First-principles data

YZr₃C₂S₂ in P3m1, trigonal, nitrogen incorporated on the carbon sublattice (N_C) (next to 6 Zr), sublattice concentration 1/8 / SevenNet-0 (machine-learned potential) / ΔE_sub -1.07 eV
MoN (molybdenum mononitride) in P3m1, trigonal, rhenium incorporated on the molybdenum sublattice (Re_Mo), sublattice concentration 1/18 / PET-MAD-S 1.6 (machine-learned potential) / ΔE_sub 1.91 eV
Ca2TaPt3Ge4 in C222, Al substituting for Ge (site 3 of 3), 1 in 12 / DFT (PBEsol) / ΔE_sub 0.73 eV
Ti₃Te in P1, triclinic, selenium incorporated on the tellurium sublattice (Se_Te), sublattice concentration 1/8 / r2SCAN+SOC (remark: doubtful: it includes the strain energy of another functional's geometry) / ΔE_sub -1.02 eV
Mo₃Al₈ in C2/m, monoclinic, zinc incorporated on the aluminum sublattice (Zn_Al) (site 4 of 4), sublattice concentration 1/24 / HSE06 hybrid DFT / ΔE_sub 0.93 eV
KIrS₂ in R3m, rhombohedral, selenium incorporated on the sulfur sublattice (Se_S) (site 1 of 2), sublattice concentration 1/14 / MACE-MPA-0 (machine-learned potential) / ΔE_sub 0.27 eV
InAsS4 in I-4, Ru substituting for As, 1 in 5 / MS0 (remark: doubtful: it includes the strain energy of another functional's geometry) / ΔE_sub 0.98 eV
RhNi₃Al₄ in P4/mmm, tetragonal, copper incorporated on the nickel sublattice (Cu_Ni) (site 1 of 2), sublattice concentration 1/12 / HSE06 hybrid DFT / ΔE_sub 0.97 eV
Ca₂AuCu₃Ge₄ in P4̄m2, tetragonal, platinum incorporated on the gold sublattice (Pt_Au), sublattice concentration 1/4 / r2SCAN+SOC / ΔE_sub -0.86 eV
AgBO₂ (silver metaborate) in I4̄2d, tetragonal, sulfur incorporated on the oxygen sublattice (S_O), sublattice concentration 1/16 / optB88-vdW (remark: doubtful: it includes the strain energy of another functional's geometry) / ΔE_sub 2.09 eV
Pt₂B in P6₃/mmc, hexagonal, palladium incorporated on the platinum sublattice (Pd_Pt), sublattice concentration 1/16 / MACE-MPA-0 (machine-learned potential) / ΔE_sub -0.10 eV
Pb₃Sn₂S₂Te₃ in Cm, monoclinic, indium incorporated on the tin sublattice (In_Sn) (next to 3 S and 3 Te), sublattice concentration 1/6 / r2SCAN meta-GGA (remark: doubtful: it includes the strain energy of another functional's geometry) / ΔE_sub 0.07 eV
MoP in P3m1, Au substituting for Mo, 1 in 18 / rev-vdW-DF2 (remark: doubtful: it includes the strain energy of another functional's geometry) / ΔE_sub 3.49 eV
Sn2TiO4 in P42/mbc, As substituting for Ti, 1 in 4 / SevenNet-0 (machine-learned potential) / ΔE_sub 6.46 eV
Ba₂AuCu₃As₄ in C222, orthorhombic, tin incorporated on the arsenic sublattice (Sn_As) (site 1 of 3), sublattice concentration 1/12 / GAM (remark: doubtful: it includes the strain energy of another functional's geometry) / ΔE_sub 0.09 eV
Hg₅Zn₂Se₇ in P1, triclinic, arsenic incorporated on the selenium sublattice (As_Se) (site 2 of 4), sublattice concentration 1/14 / SevenNet-0 (machine-learned potential) / ΔE_sub 0.70 eV
La2Sn2O7 in Fd-3m, Hf substituting for Sn, 1 in 8 / r2SCAN meta-GGA (remark: doubtful) / ΔE_sub -5.65 eV
Sr2PdZn3Ga4 in C222, In substituting for Zn (5-fold site), 1 in 9 / PET-OMAD-S (machine-learned potential) / ΔE_sub 0.09 eV
InAl₂As₃ in Cc, monoclinic, titanium incorporated on the aluminum sublattice (Ti_Al) (site 1 of 2), sublattice concentration 1/12 / HSE06 hybrid DFT / ΔE_sub 0.47 eV
HfTi₂NbN₄ in Cmmm, orthorhombic, selenium incorporated on the nitrogen sublattice (Se_N) (next to 2 Hf, 2 Nb and 2 Ti), sublattice concentration 1/16 / PET-OMAD-S (machine-learned potential) / ΔE_sub 4.62 eV
1T-titanium disulfide, iodine incorporated on the sulfur sublattice (I_S), sublattice concentration 1/18 / MS-PBEl (remark: doubtful: it includes the strain energy of another functional's geometry) / ΔE_sub 0.48 eV
CuAu-ordered copper aluminum diselenide, nickel incorporated on the copper sublattice (Ni_Cu), sublattice concentration 1/8 / MS-B86bl (remark: doubtful: it includes the strain energy of another functional's geometry) / ΔE_sub 0.49 eV
LaSc₃Zn₄ in P4/mmm, tetragonal, hafnium incorporated on the scandium sublattice (Hf_Sc) (site 2 of 3), sublattice concentration 1/12 / r2SCAN+D3(BJ) / ΔE_sub 0.84 eV
SnGe₃Si in Cm, monoclinic, phosphorus incorporated on the germanium sublattice (P_Ge) (site 1 of 6), sublattice concentration 1/18 / PBEsol+D3 (remark: doubtful: it includes the strain energy of another functional's geometry) / ΔE_sub 0.40 eV
Cd₂HgSSe₂ in P3m1, trigonal, arsenic incorporated on the selenium sublattice (As_Se) (next to 1 Cd and 3 Hg), sublattice concentration 1/8 / HSE06 hybrid DFT (remark: doubtful: it includes the strain energy of another functional's geometry) / ΔE_sub 1.71 eV
BaScAuTe₃ in Cmcm, orthorhombic, arsenic incorporated on the tellurium sublattice (As_Te) (3-fold site), sublattice concentration 1/18 / DFT (PBEsol) (remark: doubtful) / ΔE_sub 0.77 eV
Ti₂Ru₃Ir₃Al₄ in Imm2, orthorhombic, rhodium incorporated on the iridium sublattice (Rh_Ir) (next to 6 Al, 4 Ir, 2 Ru and 2 Ti), sublattice concentration 1/6 / DFT (PBEsol) / ΔE_sub -0.16 eV
LaYGeSe in R3m, rhombohedral, silicon incorporated on the germanium sublattice (Si_Ge), sublattice concentration 1/7 / r2SCAN+SOC (remark: doubtful: it includes the strain energy of another functional's geometry) / ΔE_sub 0.49 eV
WAlO₄ in C2/m, monoclinic, lead incorporated on the aluminum sublattice (Pb_Al), sublattice concentration 1/6 / r2SCAN+rVV10 / ΔE_sub 7.79 eV
Ni₅Al₃ in Cmmm, orthorhombic, gold incorporated on the nickel sublattice (Au_Ni) (next to 6 Al and 6 Ni), sublattice concentration 1/20 / DFT (PBEsol) / ΔE_sub 0.70 eV
hexagonal-diamond germanium, substitutional platinum dopant (Pt_Ge), sublattice concentration 1/36 / optPBE-vdW (remark: doubtful: it includes the strain energy of another functional's geometry) / ΔE_sub 0.13 eV
MnNi3 in P63/mmc, Co substituting for Mn, 1 in 6 / HSE06 hybrid DFT (remark: doubtful: the cells may be in different spin or electronic states, so their differences needn't come from the stated change) / ΔE_sub 0.07 eV